{"compound": "Ti3AuH3", "space_group": "No. 223", "system": "neutral interstitial C (C_{i}), 28-atom supercell", "method": "DFT (PBEsol)", "near-Fermi-level density of states (DOS, window half-width ≈ 0.4 eV) [states/eV per atom]": 0.536}
{"compound": "Sc2S2BrI", "system": "neutral I vacancy in a sheet, 36-atom cell", "method": "hybrid DFT (HSE06)", "remark": "doubtful", "electron work function [eV]": 4.15}
{"compound": "TbNiAl2", "space_group": "No. 63", "system": "(001) surface, 10.3 Å thick film", "method": "DFT (PBEsol)", "mean NN distance [Å]": 2.518, "separation of the film's two opposite outermost atomic planes [Å]": 9.301, "minimum nearest-neighbour distance [Å]": 2.413}
{"compound": "BaSi2", "space_group": "No. 212", "system": "(001) surface, 15.0 Å thick film", "method": "DFT (PBEsol)", "electron work function [eV]": 3.36}
{"compound": "ordered CdS0.5Te0.5", "space_group": "No. 26", "system": "(010) surface, 22.5 Å thick film", "method": "DFT (PBEsol)", "CBM depth below vacuum [eV]": 4.57}
{"compound": "Ca2NbN3", "space_group": "Cmc21", "system": "C substituting for N (5-fold site), 16.7% C", "method": "r²SCAN+D3(BJ)-ATM", "M_tot per cell [Bohr magnetons]": 1, "maximum local spin moment [Bohr magnetons]": 0.476}
{"compound": "Co8Pd", "space_group": "No. 139", "method": "DFT (PBEsol)", "near-Fermi-level density of states (DOS, window half-width ≈ 0.4 eV) [states/eV per atom]": 1.080, "spin polarization around the Fermi energy [%]": -62.11, "maximum local spin moment [Bohr magnetons]": 1.723}
{"compound": "BaFe2Si2", "space_group": "No. 139", "system": "(101) surface, 11.4 Å thick film", "method": "BEEF-vdW", "near-Fermi-level density of states (DOS, window half-width ≈ 0.2 eV) [states/eV per atom]": 0.729, "spin polarization around the Fermi energy [%]": -26.05, "maximum local spin moment [Bohr magnetons]": 1.843}
{"compound": "fluorite-type AuAl2", "system": "Cu-for-Al substitution (Cu_{Al}), 1 out of 32", "method": "vdW-DF3-opt1", "remark": "doubtful", "near-Fermi-level density of states (DOS, window half-width ≈ 0.4 eV) [states/eV per atom]": 0.348}
{"compound": "CdCN2", "space_group": "No. 166", "system": "Be-for-Cd substitution (Be_{Cd}), 1 out of 13", "method": "hybrid DFT (HSE06)", "calculated largest gap near E_F [eV]": 3.647, "calculated energy separation between the highest filled and lowest empty states [eV]": 3.647}
{"compound": "ordered AlAs0.5Sb0.5", "space_group": "No. 166", "system": "(010) surface, 5.7 Å thick film", "method": "BEEF-vdW", "electron work function [eV]": 4.22}
{"compound": "FePt2", "system": "(10-10) film, about 13 Å thick, with Ru for the outermost Fe", "method": "DFT (r2SCAN)", "remark": "doubtful", "electron work function [eV]": 5.26}